DFT results

a single Zr adatom at an A step (with a square microfacet) of Pt(111) by DFT (PBEsol) (remark: the adatom is metastable, as it's lower once it enters or rearranges the surface) => nearest-neighbour distance to Pt at the foot of the step 2.56 Å, Bader atomic charge at the step foot 1.66 e, absolute Hirshfeld spin moment at the foot of the step 0.00 μB
3C-SiC (F-43m), Pt on Si's site, 3C polytype, charge 0, spin 1, about Cs symmetry, nucleus: C with 4 Si at 1.88 to 1.89 Å, 4.76 Å from the atom with the most spin, mean of 4 alike, the lower in isotropic coupling's size of 2 such by HSE06 hybrid DFT (remark: the ground state is unsure) => smallest-magnitude principal component of the carbon-13 HFC tensor 3.45 MHz, intermediate-magnitude principal value of the ¹³C hyperfine tensor 3.47 MHz, ¹³C hyperfine principal value A_zz (largest in magnitude) 5.28 MHz, core spin-polarisation contribution to the ¹³C Fermi contact term -0.45 MHz
intermediate in the gas-phase formation of Ga(C2H5)(CH3)2 and Al(C2H5)(CH3)2 from Ga(C2H5)2(CH3) and Al(CH3)3 via ligand exchange, singlet state, old and new bonds both present by PBE0-D3(BJ)//ωB97X-D3(BJ) (remark: not checked against measurements) => H(298 K) − ΣH(free reactants, 298 K) -66.4 kJ mol⁻¹
elementary step *BCl → *B + *Cl on Rh(100) by harmonic transition-state theory on RPBE//rev-vdW-DF2 (remark: the saddle has no imaginary mode on a rigid slab) => log10(k_1/s⁻¹), forward step, T = 200 °C 7.7, log10(k_1/s⁻¹), forward step, T = 300 °C 8.5, log10(k_1/s⁻¹), forward step, T = 400 °C 9.1, log10 of the site-normalized backward rate constant in s⁻¹ at unit coverages, 300 °C 5.7
amorphous In-Ga-Zn-O (In:Ga:Zn = 1:3:6), O vacancy holding one H (charge 0; as H on metal; the missing O was bonded to 1 Ga and 3 Zn; nearest metals Zn at 1.5 Å, Zn at 1.9 Å, Zn at 2.3 Å, Ga at 2.5 Å and In at 3.6 Å) by LAK on r2SCAN geometries (remark: not checked against measurements; a learned potential made the glass; it may ionize in a larger cell; this form is never the stable one in HSE06) => In, Ga and H hyperfine-induced ESR width (SD of the full spectrum about its centre) 17.1 mT, standard deviation σ of the entire In, Ga and H hyperfine pattern in ESR after removing the nucleus with the largest contribution 4.7 mT, spin participation number divided by the number of atoms in the cell (N ≈ 150) 0.056
cubic SrTiO3:F (Pm-3m) with F_O on 1.23% of O sites, 6.2×10²⁰ cm⁻³, without spin-orbit coupling, periodic arrangement of neutral dopant atoms, undoped bulk r2SCAN cell dimensions by r2SCAN meta-GGA (remark: not checked against measurements; forms that distort the whole host were lower) => rms electron–defect scattering matrix element of the dopant multiplied by supercell volume Ω, for q = 0.54 Å⁻¹ at 0.04 eV from the conduction band edge 3 eV Å³
ordered Hf0.5Zr0.5O2 (Pc, No. 7), (La_Zr + V_O) complex, O position, neighbour shell 1 Hf + 2 Zr averaging 2.11 Å, spin moment 0 μB at q = -1, 1 μB at q = -2 by DD-r2SCAN (remark: one charge is never the lowest (negative U); such values missed their lab check) => Franck-Condon photoionization energy for electron release from charge -2 1.59 eV
ordered Mg0.25Zn0.75Se (P-43m, No. 215), W_i, ordered phase of the alloy by r2SCAN meta-GGA (remark: the spin is unsure; a lower state may be missing) => number of unpaired electrons in the +3 charge state 3, number of unpaired electrons in the +2 charge state 2, number of unpaired electrons in the +1 charge state 1, m_loc(W), q = +3, PAW-sphere projection 2.38 μB, m_loc(W), q = +2, PAW-sphere projection 1.59 μB, m_loc(W), q = +1, PAW-sphere projection 0.81 μB
GaN(0001) with Ga on-top site coverages θ(OH) = 0.75 and θ(H2O) = 0.25, band of the Ga-O stretch of OH2 bonded to Ga (mixed with the torsion of OH bonded to Ga; 4 modes per cell), A_cell = 1.0 nm² by rev-vdW-DF2 (remark: the slab has an unscreened polarization field) => intensity-weighted ⟨ν̃_harm⟩ 466 cm⁻¹
TaC (Fm-3m, No. 225), unsupported (111) film with a thickness of 1.93 nm, made, 15 atomic planes, top and bottom surfaces terminated by tantalum by PBEsol on rescaled r2SCAN geometries (remark: this method missed its lab check on elements' work functions) => work function 4.82 eV
RuSi (Pm-3m, No. 221), unsupported (100) film with a thickness of 3.06 nm, made, conduction along [010] at 300 K, decomposed by atomic-sphere projection, 21 layers of atoms, each face ending in silicon by r2SCAN meta-GGA => relative contribution of atomic layer 1 from the top (silicon) to the ballistic conductance 8.3 %, relative contribution of atomic layer 2 from the top (ruthenium) to the ballistic conductance 13.5 %, relative contribution of atomic layer 3 from the top (silicon) to the ballistic conductance 1.6 %, relative contribution of atomic layer 4 from the top (ruthenium) to the ballistic conductance 6.9 %, relative contribution of atomic layer 5 from the top (silicon) to the ballistic conductance 2.0 %, relative contribution of atomic layer 6 from the top (ruthenium) to the ballistic conductance 4.5 %
reaction Ru(C6H6)(chd)* → Ru(C6H6)* + chd* on Al/Ru-terminated RuAl(110), chd: 1,3-cyclohexadiene by harmonic transition-state theory on rev-vdW-DF2 (remark: this method missed its lab check on barriers; the path may rise further; only an estimate, as no saddle converged) => log10(k_1/s⁻¹), forward step, T = 200 °C 0.0, log10(k_1/s⁻¹), forward step, T = 300 °C 2.2, log10(k_1/s⁻¹), forward step, T = 400 °C 3.7, log10 of the site-normalized backward rate constant in s⁻¹ at unit coverages, 300 °C -19.1, log10 of the probability of reaction per surface impingement from the gas at 300 °C -5.7